Computed values

Q: What does rev-vdW-DF2 give for the reaction Ru(Me-amd)2(CO)2* → Ru(Me-amd)(CO)2* + Me-amd* on Ru(0001) precovered with 5.7 NH per nm² (1.59 nm² cell, Me-amd: N,N'-dimethylacetamidinate)?
A: The Ru-N bond length in the transition state (breaking bond) is 3.29 Å, the rigid-slab imaginary frequency at the first-order saddle point, given as a positive number is 6 cm^-1, the net atomic Bader charges summed over the adsorbate in the transition state is -1.23 e and the ΔZPE‡ (forward) is -0.03 eV.